Simulation summary

regular Al-O bond near the a-Al₂O₃/a-InGaZnO₄ interface, 0.8 Å into the amorphous Al2O3 from interface 2, total charge 0, reaction: Al-O + H2 → Al-H + H-O
functional: r²SCAN
remark: one path at one site in one model; a doubtful saddle; no saddle lies above both ends; not checked against measurements
energy at the top of the minimum-energy path relative to the unreacted neutral site and isolated H₂: 1.25 eV

O vacancy in the near-interface region of crystalline monoclinic HfO₂(001) on amorphous SiO₂, 2.5 Å into the monoclinic HfO2 from interface 1, total charge 0, reaction: among the atoms of the O vacancy + H2, a step that breaks Hf-H and forms Hf-H and Hf-H
functional: RPBE
remark: one path at one site in one model; a more direct path may be much lower; a doubtful saddle; no saddle lies above both ends; not checked against measurements
energy at the top of the minimum-energy path relative to the unreacted neutral site and isolated H₂: 0.54 eV

regular Hf-O bond near the a-HfO₂/a-In₂O₃ interface, 1.5 Å into the amorphous HfO2 from interface 2, total charge 0, reaction: among the atoms of Hf-O + H2, a step that breaks In-O, In-O, In-O, In-O, In-O, O-Hf and H-H and forms In-O, In-O, In-O, In-O, In-O, In-O, In-O, O-H and O-H
functional: HSE
remark: one path at one site in one model; a more direct path may be much lower; an end point may not be fully relaxed; may include a change elsewhere in the stack; more than one step, with one saddle converged; not checked against measurements
energy at the top of the minimum-energy path relative to the unreacted neutral site and isolated H₂: 1.77 eV

near-interface oxygen vacancy in a-SiO₂/a-InGaZnO₄, 3.1 Å into the amorphous InGaZnO4 from interface 2, total charge 0, reaction: the O vacancy + H2 → 2 H on its cations
functional: r2SCAN+rVV10
remark: one path at one site in one model; an end point may not be fully relaxed; more than one step, with one saddle converged; not checked against measurements
energy at the top of the minimum-energy path relative to the unreacted neutral site and isolated H₂: 1.20 eV